DFT results

When GaAlN2 in P4/mmm, #123 is calculated with PET-OMat-S (machine-learned potential), the K_0 is 212 GPa.

We ran SevenNet-0 (machine-learned potential) on Cs2IBr in P4/mmm and found that its K_0 is 6 GPa.